Compound & Symmetry & Case & Functional & Result \\
\hline
Ti4HfSiN2 & P-6m2 & - & r²SCAN+SOC & formation energy -1.17 eV per atom \\
InSiTe3 & P-31m & +4.5% shear strain between [11-20] and [1-100] & rev-vdW-DF2 & median energy of the optical transitions 2.661 eV; energy relative to the unstrained cell 4.769 meV/atom; shear stress 1.085 GPa \\
Fe7Ni2 & P-3m1 & +1.2% biaxial strain in the (0001) plane & DFT (r2SCAN) & magnetic moment 2.38 μB per atom \\
LiAlSiS4 & I-4 & - & hybrid DFT (HSE06) & density 2.119 g/cm³; mean distance to the nearest neighbour 2.191 Å; lattice constant a 5.688 Å; lattice constant c 9.213 Å; mean distance from the Li site to its 4 nearest neighbours 2.454 Å \\